Calculated properties

At the RPBE//rev-vdW-DF2 level, the reaction 5 MoO2Br2(g) + 18 SiHCl3(g) + 18 H2(g) → Mo5Si3(s) + 5 SiBr2(g) + 10 SiO(g) + 54 HCl(g) (remark: this method missed its lab check, putting depositions too far uphill) shows an E_elec(products) − E_elec(reactants) of 52.73 eV, a Gibbs free energy of reaction at 200 °C and 1 bar partial pressure of each gas of 32.21 eV, a Gibbs free energy of reaction at 300 °C and 1 bar partial pressure of each gas of 28.10 eV and a Gibbs free energy of reaction at 400 °C and 1 bar partial pressure of each gas of 24.03 eV.

At the r2SCAN+rVV10//rev-vdW-DF2 level, the reaction MoOCl4(g) + 7/2 SiH2I2(g) → MoSi2(s) + 5/6 SiCl4(g) + 2/3 SiClI3(g) + H2O(g) + 5 HI(g) (remark: this method missed its lab check, putting depositions too far uphill) shows an E_elec(products) − E_elec(reactants) of -0.91 eV, a Gibbs free energy of reaction at 200 °C and 1 bar partial pressure of each gas of -2.48 eV, a Gibbs free energy of reaction at 300 °C and 1 bar partial pressure of each gas of -2.79 eV and a Gibbs free energy of reaction at 400 °C and 1 bar partial pressure of each gas of -3.10 eV.